Computed values

* Al3 Fe1 La3 Si2 (No. 157): r2SCAN-L near-Fermi-level density of states (DOS, window half-width ≈ 0.4 eV) 0.548 states/eV per atom
* cubic V3Si: HSEsol near-Fermi-level density of states (DOS, window half-width ≈ 0.4 eV) 0.942 states/eV per atom
* Mo2 S8 Ti1 W1 (No. 44), neutral antisite W on the Mo sublattice, cell size N_atoms = 24: rVV10 near-Fermi-level density of states (DOS, window half-width ≈ 0.4 eV) 0.307 states/eV per atom
* Ag6 Al2 Cu3 In1 (No. 12): GGA-PBEsol near-Fermi-level density of states (DOS, window half-width ≈ 0.4 eV) 0.305 states/eV per atom, highest phonon frequency at q = 0 for the cell used in the calculation 257.9 cm⁻¹, energy relative to the composition-weighted average of Ag2CuAl and Ag2CuIn in their P4/mmm forms 6.862 meV/atom